Q: What does LDA give for Na$_{3}$Ag$_{3}$Sb$_{2}$ (space group R-3m) (uniaxial strain ε = -1% along [0001])?
A: The volume is 23.6 Å3/atom.

Q: What does HSEsol give for CaZnGa (space group P6$_{3}$/mmc)?
A: The N(E) within ~0.2 eV of E$_{F}$ is 0.362 states/eV per atom, the Hill shear modulus is 40.21 GPa, the VRH Young's modulus is 94.67 GPa, the elastic constant C$_{11}$ is 143.7 GPa, the elastic constant C$_{12}$ is 21.04 GPa and the elastic constant C$_{13}$ is 29.96 GPa.

Q: What does r2SCAN give for Co$_{4}$ZrTaSi$_{4}$ (space group Cmmm) (biaxial ε$_{∥}$ = +1.6%, (001) plane)?
A: The volume is 13.1 Å3/atom.

Q: What does HSE06 give for Al$_{6}$As$_{5}$Sb (space group P-4m2)?
A: The calculated band gap E$_{g}$ is 1.73 eV.

Task: estimate the PBEsol result for ordered Mg$_{0.5}$Zn$_{0.5}$S$_{0.5}$Se$_{0.5}$ (space group P-4m2) (biaxial ε$_{∥}$ = +1%, (001) plane).
Answer: static ε$_{r}$ 8.4

Task: estimate the r2SCAN result for ThSiSe (space group I4/mmm) (+1.5% shear deformation between [110] and [001]).
Answer: lowest ω$_{opt}$(Γ) (< 0 if imaginary) -199.2 cm-1

Task: estimate the HSEsol result for HfRu$_{4}$Zn$_{2}$Ge (space group P4/mmm).
Answer: volume 13.8 Å3/atom

Task: estimate the PBEsol result for Ti$_{2}$Mo$_{2}$N$_{3}$ (space group C2/m).
Answer: lowest ω$_{opt}$(Γ) (< 0 if imaginary) 130.8 cm-1, λ 0.955 and electron mean free path at 300 K 2.135 nm